Relaxed structures from a DFT study of these cases:
- MoCl5 adsorbed on Si0.5Ge0.5(100)-(2×1), with one H on each dimer atom
- the reaction Ge-H* + MoCl5 → Ge-MoCl4* + HCl on Si0.5Ge0.5(100)-(2×1), with one H on each dimer atom
- the reaction Si-H* + MoCl5 → Si-Cl* + MoHCl4 on Si0.5Ge0.5(100)-(2×1), with one H on each dimer atom
- the reaction Ge-H* + MoCl5 → Ge-Cl* + MoHCl4 on Si0.5Ge0.5(100)-(2×1), with one H on each dimer atom
- the reaction Si-H* + MoCl5 → Si-MoCl4* + HCl on Si0.5Ge0.5(100)-(2×1), with one H on each dimer atom
- the reaction MoCl5 → MoCl5* (in which the surface's Si-Ge bond parts) on Si0.5Ge0.5(100)-(2×1), with one H on each dimer atom
- the reaction MoCl5 → MoCl4* + Cl* (opening one of the surface's Si-Ge bonds) on Si0.5Ge0.5(100)-(2×1), with one H on each dimer atom

They can include metastable forms and reference structures, such as a clean host or a free molecule. Learned potentials proposed many of the starting structures, and made any amorphous part.

A slab (Cl5Ge28H24MoSi28, net moment 1 μB), relaxed in r2SCAN+rVV10 with the first 32 atoms held:
86
Lattice="11.0667 0 0 0 11.0667 0 0 0 30" pbc="T T F"
H 3.598 0.842 6.015
H 9.121 0.841 6.005
H 4.704 1.916 6.021
H 10.257 1.954 6.036
H 0.807 3.582 6.037
H 6.372 3.599 6.016
H 1.93 4.685 6.029
H 7.483 4.721 6.046
H 9.133 6.326 6.044
H 3.584 6.371 6
H 4.724 7.488 6.036
H 10.237 7.505 6.044
H 0.831 9.102 6.049
H 6.342 9.119 6.042
H 1.928 10.234 6.016
H 7.467 10.225 6.018
Ge 2.767 0 6.959
Ge 8.3 0 6.959
Si 0 2.767 6.959
Ge 5.533 2.767 6.959
Ge 2.767 5.533 6.959
Si 8.3 5.533 6.959
Si 0 8.3 6.959
Si 5.533 8.3 6.959
Si 1.383 1.383 8.343
Ge 6.917 1.383 8.343
Si 4.15 4.15 8.343
Ge 9.683 4.15 8.343
Si 1.383 6.917 8.343
Si 6.917 6.917 8.343
Ge 4.15 9.683 8.343
Ge 9.683 9.683 8.343
Si 2.741 2.8 9.674
Si 0.035 5.519 9.701
Ge 5.529 5.538 9.723
Ge 2.752 8.28 9.742
Si 8.266 8.286 9.687
Si 5.542 11.063 9.711
Ge 11.065 0.044 9.762
Ge 8.335 2.738 9.789
Ge 4.139 1.404 11.021
Ge 9.648 6.881 11.024
Si 1.366 4.128 11.094
Si 6.934 4.166 11.056
Si 1.397 9.703 11.061
Ge 6.903 9.667 11.124
Si 9.717 1.396 11.234
Ge 4.158 6.923 11.227
Ge 5.578 2.803 12.414
Si 8.254 5.505 12.407
Ge 11.055 8.318 12.369
Si 2.775 11.06 12.363
Si 0.067 2.769 12.552
Ge 2.694 5.485 12.588
Si 5.543 8.343 12.612
Ge 8.336 11.023 12.605
Si 1.462 1.292 13.819
Si 6.997 6.898 13.833
Si 4.079 9.777 13.849
Ge 6.841 1.388 13.935
Ge 4.171 4.064 13.935
Ge 9.674 4.22 13.856
Ge 1.286 6.985 13.939
Si 9.778 9.603 13.908
Si 4.992 0.453 15.128
Si 5.373 5.764 15.089
Ge 8.81 7.789 15.146
Ge 2.249 8.889 15.127
Si 0.496 10.604 15.065
Ge 3.25 2.168 15.171
Si 10.527 6.047 15.151
Ge 8.248 2.845 15.255
H 4.37 6.801 15.444
H 9.105 2.033 16.255
H 5.352 0.058 16.519
H 10.85 5.646 16.548
H 0.152 11.014 16.457
H 2.823 2.514 16.601
H 8.384 8.163 16.569
H 2.625 8.568 16.578
Cl 6.057 5.137 17.009
Cl 2.755 5.511 17.572
Cl 5.484 8.345 17.788
Mo 4.42 6.564 18.693
Cl 3.07 7.753 20.066
Cl 5.529 5.38 20.241
